According to DFT (r2SCAN), intermetallic Zr5VFe4 (P4/mmm, #123) has a B_0 of 111 GPa.

According to r2SCAN+rVV10, As8Te9 (R-3m, #166) has a ρλ product along the least favorable axis of 998 ×10⁻¹⁶ Ω m².